Simulation summary

| compound | system | theory | remark | result |
|---|---|---|---|---|
| fluorinated bixbyite In2O3(111) slab with 3.4 bridge-site F atoms per nm² of surface | C atom (in C5HF6O2; bonded to O and 2 C; one of 2 alike) of reacted hexafluoroacetylacetone (enol) (split into C5HF6O2 (on In) and H (on O)), surface coverage 0.56 nm⁻² | PBEsol ΔSCF on r2SCAN+rVV10 geometries | its lab check passed, but had no case like this; other products may be lower; less sure, as electrons probably drifted into a level that the hole pulls down | C 1s BE (vs. E_vac of the adsorbate-free surface, one-point calibration to experiment) 292.90 eV |
| bare AlN(10-10) | C atom (in CH3; bonded to 3 H, and to Al of the surface) of reacted AlMe2(OiPr) (split into C4H10AlO (on Al and N) and CH3 (on Al)), coverage 0.59 per nm² | HSE06 ΔSCF on r2SCAN+rVV10 geometries | its lab check passed, but had no case like this; other products may be lower | C 1s BE (vs. E_vac of the adsorbate-free surface, one-point calibration to experiment) 287.69 eV |
| ZrO2(-111) (monoclinic, hydroxylated, bridging OH at 4.5 nm⁻²) | C atom (in C12H29N3Ta; bonded to 3 H and C; one of 7 alike) of the adsorbed product of the step O-H* + Ta(NtBu)(NEt2)3 → O-Ta(NtBu)(NEt2)2* + HNEt2, surface coverage 0.75 nm⁻² | HSE06 ΔSCF on r2SCAN+rVV10 geometries | its lab check passed, but had no case like this; the product may have lower forms | C 1s BE (vs. E_vac of the adsorbate-free surface, one-point calibration to experiment) 289.29 eV |
| (101)-oriented α-cristobalite SiO2 with a single-silanol surface concentration of 4.9 × 10¹⁴ cm⁻² | C atom (in CHMnO2; bonded to H and 2 O) of the adsorbed product of the step O-Mn(EtCp)* + HCOOH → O-Mn(O2CH)* + EtCpH (earlier: Mn(EtCp)2 binds at O-H and loses EtCp as EtCpH), surface coverage 0.61 nm⁻² | HSE06 ΔSCF on r2SCAN+rVV10 geometries | its lab check passed, but had no case like this; the product may have lower forms; less sure, as electrons probably drifted into a level that the hole pulls down | C 1s BE (vs. E_vac of the adsorbate-free surface, one-point calibration to experiment) 294.68 eV |
| a-InGaZnO4 (6.9 OH/nm²) | C atom (bonded to 3 H and N; one of 6 alike) of intact adsorbed In(NMe2)3, surface coverage 0.86 nm⁻² | PBEsol ΔSCF on r2SCAN+rVV10 geometries | its lab check passed, but had no case like this; one small patch, and a learned potential made the glass; the surface is metastable, as it has a lower form | C 1s BE (vs. E_vac of the adsorbate-free surface, one-point calibration to experiment) 290.51 eV |
| clean (10-10) surface of GaN | C atom (in C8H13Pt; bonded to 3 H and C) of reacted Pt(MeCp)Me3 (split into C8H13Pt (on Ga and N) and CH3 (on Ga)), surface coverage 1.01 nm⁻² | HSE06 ΔSCF on r2SCAN+rVV10 geometries | its lab check passed, but had no case like this; other products may be lower | C 1s BE (vs. E_vac of the adsorbate-free surface, one-point calibration to experiment) 290.25 eV |
| hydroxylated monoclinic HfO2(-111) surface (2.3 terminal OH/nm², 2.3 bridging OH/nm²) | C atom (in C7H11NZr; bonded to 3 H and N; one of 2 alike) of the adsorbed product of the step O-H* + O-Zr(C5H5)(NMe2)2* → (O)2Zr(C5H5)(NMe2)* + HNMe2 (earlier: ZrCp(NMe2)3 binds at O-H and loses NMe2 as HNMe2), surface coverage 0.76 nm⁻² | r2SCAN ΔSCF on r2SCAN+rVV10 geometries | its lab check passed, but had no case like this; the product may have lower forms | C 1s BE (vs. E_vac of the adsorbate-free surface, one-point calibration to experiment) 290.34 eV |
| bare anatase TiO2(101) | C atom (bonded to 3 H and C; one of 2 alike) of intact adsorbed acetylacetone (enol), coverage 0.86 per nm² | PBEsol ΔSCF on r2SCAN+rVV10 geometries | - | C 1s BE (vs. E_vac of the adsorbate-free surface, one-point calibration to experiment) 290.73 eV |
| clean Cu(111) | C atom (in C11H10Co2O5; bonded to O and Co, and to Cu of the surface; C-O 1.17 Å, C-Co 1.84 Å, C-surface Cu 2.05 Å; one of 2 alike) of the adsorbed product of the step CCTBA → CO* + C11H10Co2O5* (CCTBA dissociates at its Co-C bond), surface coverage 1.14 nm⁻² | r2SCAN ΔSCF on r2SCAN+rVV10 geometries | its lab check passed, but had no case like this; the product may have lower forms | BE(C 1s) relative to the Fermi edge with single-line experimental calibration 286.05 eV |
| clean W(110) | C atom (bonded to 3 H and C; one of 3 alike) of intact adsorbed GaEt3, surface coverage 0.88 nm⁻² | r2SCAN ΔSCF on r2SCAN+rVV10 geometries | its lab check passed, but had no case like this; at best metastable, as a reacted form is lower | BE(C 1s) relative to the Fermi edge with single-line experimental calibration 284.52 eV |
| bare θ-TaN(0001), ending in Ta | C atom (in C2H6N; bonded to 3 H and N, and to Ta of the surface; one of 2 alike) of reacted SiMe2(NMe2)2 (split into C4H12NSi (on Ta) and C2H6N (on Ta)), surface coverage 1.12 nm⁻² | PBEsol ΔSCF on r2SCAN+rVV10 geometries | its lab check passed, but had no case like this; the surface is metastable, as it has a lower form; other products may be lower | BE(C 1s) relative to the Fermi edge with single-line experimental calibration 285.75 eV |
| clean Mo(110) | C atom (in C14H20HfO; bonded to 2 C and Hf, and to Mo of the surface) of reacted Hf(MeCp)2Me(OMe) (rearranged), surface coverage 0.65 nm⁻² | PBEsol ΔSCF on r2SCAN+rVV10 geometries | its lab check passed, but had no case like this; other products may be lower | BE(C 1s) relative to the Fermi edge with single-line experimental calibration 283.43 eV |
| clean Al(111) | C atom (in C12H10Co2O6; bonded to H, C and 2 Co) of reacted dicobalt hexacarbonyl tert-butylacetylene (rearranged), surface coverage 0.91 nm⁻² | RPBE ΔSCF on r2SCAN+rVV10 geometries | its lab check passed, but had no case like this; other products may be lower; a charge-transfer final state, so the main line may lie higher | BE(C 1s) relative to the Fermi edge with single-line experimental calibration 284.02 eV |
| bare β-Si3N4(0001) | C atom (bonded to O and 2 C, and to N of the surface; one of 2 alike) of intact adsorbed hexafluoroacetylacetone (enol), coverage 0.67 per nm² | HSE06 ΔSCF on r2SCAN+rVV10 geometries | its lab check passed, but had no case like this; the surface is metastable, as it has a lower form; at best metastable, as a reacted form is lower | C 1s BE (vs. E_vac of the adsorbate-free surface, one-point calibration to experiment) 294.20 eV |
| clean Ru(0001) | C atom (bonded to 3 H and N; one of 4 alike) of intact adsorbed Mo(NtBu)2(NMe2)2, surface coverage 0.63 nm⁻² | r2SCAN ΔSCF on r2SCAN+rVV10 geometries | its lab check passed, but had no case like this; partly dissociated, with a bond stretched by over 18% | BE(C 1s) relative to the Fermi edge with single-line experimental calibration 285.18 eV |
| bare GaAs(110) | C atom (bonded to H and 2 C, and to Ga of the surface) of intact adsorbed MgCp2, coverage 0.74 per nm² | HSE06 ΔSCF on r2SCAN+rVV10 geometries | its lab check passed, but had no case like this; partly dissociated, with a bond stretched by over 18% | C 1s BE (vs. E_vac of the adsorbate-free surface, one-point calibration to experiment) 289.00 eV |
| a-Al2O3 (7.2 OH/nm²) | C atom (bonded to 2 H, N and C; one of 8 alike) of intact adsorbed Hf(NEt2)4, surface coverage 0.45 nm⁻² | HSE06 ΔSCF on r2SCAN+rVV10 geometries | its lab check passed, but had no case like this; one small patch, and a learned potential made the glass; the surface is metastable, as it has a lower form; at best metastable, as a reacted form is lower | C 1s BE (vs. E_vac of the adsorbate-free surface, one-point calibration to experiment) 289.84 eV |
| clean Ir(111) | C atom (in CO; bonded to O, and to Ir of the surface) of reacted Co(CO)3(NO) (split into C2CoNO3 (on Ir) and CO (on Ir)), surface coverage 0.98 nm⁻² | PBEsol ΔSCF on r2SCAN+rVV10 geometries | its lab check passed, but had no case like this; other products may be lower | BE(C 1s) relative to the Fermi edge with single-line experimental calibration 286.16 eV |
| bare TiN(100) | C atom (in C4H10AlO; bonded to 3 H and C; one of 2 alike) of the adsorbed product of the step AlMe2(OiPr) → AlMe(OiPr)* + Me*, coverage 0.86 per nm² | PBEsol ΔSCF on r2SCAN+rVV10 geometries | its lab check passed, but had no case like this; the program warned about the relaxation's electronic state; the product may have lower forms; the hole is probably overscreened in this small cell; a charge-transfer final state, so the main line may lie higher | BE(C 1s) relative to the Fermi edge with single-line experimental calibration 286.21 eV |
| bare Pt(111) | C atom (in C2H5Al; bonded to 2 H, C and Al) of reacted AlEt3 (split into C2H5Al (on Pt) and 2 × C2H5 (on Pt)), coverage 0.94 per nm² | RPBE ΔSCF on r2SCAN+rVV10 geometries | its lab check passed, but had no case like this; other products may be lower | BE(C 1s) relative to the Fermi edge with single-line experimental calibration 283.43 eV |
| Ge(111), with one H on each top Ge atom | C atom (in C6H18HfN3; bonded to 3 H and N; one of 6 alike) of the adsorbed product of the step Ge-H* + Hf(NMe2)4 → Ge-Hf(NMe2)3* + HNMe2, coverage 0.80 per nm² | r2SCAN ΔSCF on r2SCAN+rVV10 geometries | its lab check passed, but had no case like this; the product may have lower forms | C 1s BE (vs. E_vac of the adsorbate-free surface, one-point calibration to experiment) 290.79 eV |
| pristine NiSi(010) in the Pnma setting with b as the smallest lattice parameter | C atom (bonded to H, O and 2 C) of intact adsorbed AlMe2(OiPr), surface coverage 0.44 nm⁻² | r2SCAN ΔSCF on r2SCAN+rVV10 geometries | its lab check passed, but had no case like this; the thin slab distorts; the surface is metastable, as it has a lower form; at best metastable, as a reacted form is lower | BE(C 1s) relative to the Fermi edge with single-line experimental calibration 286.71 eV |
| bare diamond(100), with symmetric dimers (2×1) | C atom (in C2H3O2; bonded to 2 O and C, and to C of the surface) of reacted acetic acid (split into C2H3O2 (on C) and H (on C)), coverage 0.99 per nm² | r2SCAN ΔSCF on r2SCAN+rVV10 geometries | other products may be lower | C 1s BE (vs. E_vac of the adsorbate-free surface, one-point calibration to experiment) 293.17 eV; C 1s chemical shift referenced to the substrate's own C 1s line 2.22 eV; C 1s CLS in the initial-state approximation, relative to the substrate peak 1.69 eV; ΔBE_final(C 1s) vs. substrate peak 0.53 eV |
| clean Co(0001) | C atom (bonded to 2 H and 2 C; one of 2 alike) of intact adsorbed BuNH2, surface coverage 1.19 nm⁻² | PBEsol ΔSCF on r2SCAN+rVV10 geometries | its lab check passed, but had no case like this; the hole is probably overscreened in this small cell | BE(C 1s) relative to the Fermi edge with single-line experimental calibration 284.94 eV |